Simulation summary

AlMe2Cl adsorbed on Ge(100)-(2×1), with one OH and one H on each dimer, and every OH on the same side of the row, coverage 0.78 per nm², intact
functional: ωB97M-V//r²SCAN+rVV10
remark: not checked against measurements
adsorption energy relative to half a free dimethylaluminum chloride molecule, [AlMe2Cl]2: -1.26 eV

oxygen atom adsorbed on the Si termination of CoSi₂(111), 2.0 O/nm², most stable site
functional: r²SCAN+rVV10 on rescaled rev-vdW-DF2 geometries
remark: the same calculation in rev-vdW-DF2 missed its lab check on pure metals; the thin clean slab is slightly more stable with its upper planes slid
formation energy of adsorbed O from H₂O(g) with H₂(g) as by-product (negative means exothermic): -0.14 eV